DFT results

BH3* + F* → BH2* + HF* on Mo(110) predosed to 7.1 F per nm², slab cell with a surface area of 1.12 nm² / rev-vdW-DF2 (remark: not checked against measurements; the layer rearranges into a higher form than its reference, and a lower one may exist; an adsorbed state may be short-lived) / reaction energy (each species adsorbed separately) 1.02 eV
amorphous indium gallium zinc oxide with an atomic ratio of In:Ga:Zn = 1:3:2, O atom (neighbours Ga at 1.84 Å (which has 5 O), Ga at 1.85 Å (4 O), In at 2.21 Å (5 O)), defect-free, quenched sample 2, rearranged to a lower-energy structure, broadened by 1 eV, energy axis aligned to the experimental ZnO peak / LAK with a full core hole on r2SCAN geometries (remark: not checked against measurements; a learned potential made the glass) / peak cross-section of the O K-edge absorption (1st of 4 peaks) 1.03 Mb / peak cross-section of the O K-edge absorption (2nd of 4 peaks) 0.84 Mb / peak cross-section of the O K-edge absorption (3rd of 4 peaks) 0.60 Mb / peak cross-section of the O K-edge absorption (4th of 4 peaks) 0.42 Mb
wurtzite-type GaN with lanthanum substituted on 8.33% of the cation sites, fully relaxed, single Ga44La4N48 SQS / LDA (remark: not checked against measurements) / lattice constant a 3.222 Å / lattice constant c 5.208 Å
monoclinic HfO2, As on the O site (As_O), O sublattice position coordinated by 3 Hf atoms, mean separation 2.08 Å, total spin magnetization 0 μB (charge state +3), 1 μB (charge state +2), metastable state of the +3 defect / r2SCAN (remark: it has rearranged away from the named sites; one charge is never the lowest (negative U); this method missed its lab check) / transition level above valence band (+3/+2) 1.78 eV / transition level below conduction band (+3/+2) 2.81 eV